HfTi3C2 (P63/mmc), neutral Ti-on-Hf antisite, 48-atom cell by PBEsol -> density of states within about 0.4 eV of the Fermi level 0.633 states/eV per atom
Pb3Sn2HgTe6 (Pm, No. 6), Ga-for-Pb substitution (GaPb) (site 2 of 3), substituted fraction x = 1/6 by HSE06 -> density of states within about 0.4 eV of the Fermi level 0.235 states/eV per atom